gas-phase reaction Sb(OMe)3 + NH3 → Sb(NH2)(OMe)2 + MeOH by ωB97M-V//PBE0-D3(BJ) (remark: not checked against measurements; the barrier from the reactants' complex may be much higher) => activation enthalpy at 298 K (one step, from separated reactants) 52.5 kJ/mol, Gibbs energy of activation at 298 K and 1 bar (one step, from separated reactants) 100 kJ/mol, Gibbs energy of activation at 500 K and 1 bar (one step, from separated reactants) 133 kJ/mol, Gibbs energy of activation at 700 K and 1 bar (one step, from separated reactants) 165 kJ/mol
the gas-phase dissociative ionization e⁻ + SiH3(NMe2) → SiH2(NMe2)⁺ + H + 2 e⁻ by r²SCAN-D4//ωB97X-D3(BJ) (remark: not checked against measurements) => thermochemical threshold energy at 0 K 9.97 eV
surface reaction Rh(CH2CHCHCH2)(ads) + O(ads) → Rh(ads) + CH2CHCHCH2O(ads) on Rh(211) by rev-vdW-DF2 (remark: this method missed its lab check; the saddle is only one stage's, and another may be higher; DFT didn't follow the whole path) => activation barrier from the separately adsorbed reactants 1.89 eV
m-HfO2, complex of a H interstitial and a Mg-on-Hf substitution, charge -1, C1 symmetry, local vibrational mode: the 3rd highest of 3, a bend or wag of H across its bond to O by PBEsol at r²SCAN's lattice (remark: its lab check passed, but had no case like this; may lie within the host's longitudinal optical band) => harmonic wavenumber 874 cm-1
the reaction N2H4* + Cl* → NH2NH* + HCl* on Mo(110) by r²SCAN+rVV10//rev-vdW-DF2 (remark: the same calculation in rev-vdW-DF2 missed its lab check; only an estimate, as no saddle converged) => activation barrier from the separately adsorbed reactants 2.22 eV
α-cristobalite SiO2(101) with 4.9 single Si-OH groups per nm², reaction O-AlMe(OiPr)* + O3 → O-AlMe(OCMe2-OOOH)* (oxidant's insertion; following O-H* + AlMe2(OiPr) → O-AlMe(OiPr)* + CH4; the grafted Al is bonded to one O and one OH of the surface), 1.63 nm² supercell by r²SCAN+rVV10 (remark: the saddle covers only part of the step) => Bader charge of the reacting C atom at the transition state 0.51 e, Bader charge of the reacting H atom at the transition state 0.29 e
surface reaction SiI2* → SiI* + I* on the Si-terminated PtSi(011) surface (axes b < a < c) by harmonic transition-state theory on optB88-vdW//rev-vdW-DF2 (remark: the same calculation in rev-vdW-DF2 missed its lab check on barriers) => log10 of the forward rate constant in s⁻¹ (200 °C) 11.7, log10 of the forward rate constant in s⁻¹ (300 °C) 11.9, log10 of the forward rate constant in s⁻¹ (400 °C) 11.9, log10 of the backward rate constant in s⁻¹ (300 °C, per site at unit coverages) 7.8, log10 of the reaction probability per collision from the gas (300 °C) 0.0
bare NiSi(010) slab cut from the Pnma cell with b as its shortest edge, reaction [C4H9S]* + HfCl4 → Cl* + [C4H9S]HfCl3 at a full inhibitor layer of butanethiol (bound by BuSH → C4H9S* + H*; 4.4 per nm²), less one molecule per cell,, surface cell area 1.13 nm² by r²SCAN+rVV10 (remark: not checked against measurements; from a constrained structure, not a true saddle; the reference layer relaxed to a lower form; the slab has a lower form) => transition-state energy (relative to the separated reactants) -0.92 eV, activation barrier (from the adsorbed state) 0.48 eV
amorphous In-Ga-Zn oxide (In:Ga:Zn = 2:2:1), O atom (bonded to 2 In and 1 Ga; 2.87 Å from the defect) at interstitial H (charge +1; as a hydroxyl; nearest metals Ga at 2.4 Å, In at 2.5 Å, Ga at 2.5 Å, Zn at 2.6 Å and Ga at 2.9 Å) by DFT-r2SCAN (remark: not checked against measurements; a learned potential made the glass; without the cell's charged background, about 0.2 eV higher per unit of positive charge; with the core hole its sign may differ) => initial-state O 1s binding-energy shift (relative to its element's mean in the defect-free film) 0.04 eV, initial-state O 1s binding-energy shift (relative to the same atom without the defect) 0.06 eV
freestanding (0001)-oriented film of wurtzite ZnO (P63mc, 3 cation layers thick), 2×2 cell, with 1 × (O²⁻ added on the positive face and O²⁻ taken off on the negative face) per 36 Å² cell by r²SCAN+rVV10 (remark: not checked against measurements) => mean bond length of O bound to 3 cations (at the polarization's positive face) 1.98 Å, mean Bader charge of O bound to 3 cations (at the polarization's positive face) -1.18 e, mean bond length of O bound to 4 cations (at the polarization's positive face) 1.99 Å, mean Bader charge of O bound to 4 cations (at the polarization's positive face) -1.25 e
gas-phase reaction Zn(acac)2(NH3) → Zn(acac)2 + NH3, acac: acetylacetonato by r²SCAN-D4//PBE0-D3(BJ) (remark: not checked against measurements) => bond dissociation enthalpy at 298 K 35.5 kJ/mol
the aqueous oxidation of the Ge-Te bond of GeH2(OH)-TeGeH3 (a cluster model of GeTe) by H2O2, 3 further explicit waters, etchant at 1 mol/L, multistep oxidation by ωB97M-V/SMD//B3LYP-D4 (remark: this method missed its lab check; B3LYP-D4 and ωB97M-V disagree, so the saddle may be misplaced; probably too high, as this functional overestimates saddles with a long O-O bond) => Gibbs energy barrier at 25 °C (largest rise from the reactants or any minimum reached first) 121.7 kJ/mol, log10 of the Eyring rate per bond in s⁻¹ (25 °C, 1 mol/L of etchant) -8.5, log10 of the second-order Eyring rate constant per bond in L mol⁻¹ s⁻¹ (25 °C, dilute limit) -8.5